Q: What does r²SCAN give for Zn2SnSe2S2 (C2)?
A: The directionally averaged hole effective mass (harmonic mean) is 0.402 mₑ, the ω_max(Γ) of the simulation cell is 334.5 cm⁻¹ and the energy of mixing ΔE_mix (reference states: Zn2SnSe4 and Zn2SnS4, both in space group I-42m) is 3.917 meV per atom.

Task: estimate the MACE-MPA-0 (machine-learned potential) result for ZnSrSbH (P3m1, trigonal).
Answer: shear modulus (VRH average) 30.22 GPa, isotropic Young's modulus in the Voigt–Reuss–Hill (VRH) scheme 74.11 GPa, second-order elastic constant C11 101.7 GPa, second-order elastic constant C12 33.96 GPa, second-order elastic constant C13 22.07 GPa and second-order elastic constant C33 62.03 GPa

Task: estimate the rVV10 result for ZnPSe2S (P-1).
Answer: mean atomic volume 22.6 A^3/atom

Q: What does vdW-DF-C09 give for PdBaO3 (P63/mmc, hexagonal)?
A: The enthalpy of formation is -1.86 eV atom⁻¹.

Task: estimate the PBEsol result for ScZn2SbO6 (R3).
Answer: enthalpy of formation -2.01 eV atom⁻¹

Q: What does PBEsol give for AlGa2AuBa (I-4m2, tetragonal)?
A: The min. optical phonon freq. at Γ (imag. as negative) is 40.46 cm⁻¹.

Q: What does PET-MAD-S 1.6 (machine-learned potential) give for vacancy-ordered double perovskite HfCs2Br6?
A: The enthalpy of formation is -2.05 eV atom⁻¹.
In the lab, it shows a formation enthalpy of -1793 kJ/mol, or -2.065 eV/atom (298 K).

Task: estimate the r²SCAN result for PbSrBa (F-43m, cubic).
Answer: second-order elastic constant C44 9.69 GPa, ν_VRH 0.267, polycrystalline longitudinal elastic wave velocity v_l 2.788 km/s, transverse elastic wave velocity in the polycrystal 1.572 km/s and θ_D from elastic constants 143.8 K

Q: What does WC give for TaAlBa2O6 (Fm-3m, cubic)?
A: The directionally averaged hole effective mass (harmonic mean) is 1.170 mₑ.

Q: What does LDA give for Hg3CdSeTe3 (Amm2, orthorhombic)?
A: The mean atomic volume is 32.3 A^3/atom.

Q: What does PBEsol+D3 give for monoclinic NO2 (at 6 GPa)?
A: The calculated direct gap E_g,dir is 2.181 eV.

Q: What does LDA give for PdScP (F-43m, cubic)?
A: The calculated direct gap E_g,dir is 1.238 eV.